Simulation summary

According to LDA (VWN), the Pt-Ni-Ga compound PtNi3Ga4 (R3) has an electronic DOS in a window of about ±0.2 eV centered on the Fermi energy of 0.327 states/eV per atom.

At the PBEsol level, the niobium palladium phosphide Nb4Pd3P8 (P-4m2) (at 6 GPa) shows an electronic DOS in a window of about ±0.4 eV centered on the Fermi energy of 0.407 states/eV per atom.

According to HSE06@PBE, ordered Mg0.75Zn0.25O (P4/mmm) (-2.4% uniaxial strain along [001]) has a calculated minimum vertical band gap of 5.095 eV.

According to PBE, the Ti-Pt-Zn compound TiPtZn2 (Fm-3m) (remark: doubtful) has an electronic DOS in a window of about ±0.2 eV centered on the Fermi energy of 0.653 states/eV per atom.